NbAgZn2 (space group P4/mmm) was studied in DFT-r2SCAN, where its wavelength of the dip in R(λ) equals 440 nm and its dip reflectivity R_dip equals 45 %.
LaY4Al (space group P4/mmm) was studied in DFT-r2SCAN, where its average QTAIM atomic volume of La equals 38.7 Å^3, its average QTAIM atomic volume of Y equals 28.3 Å^3 and its average QTAIM atomic volume of Al equals 34.6 Å^3.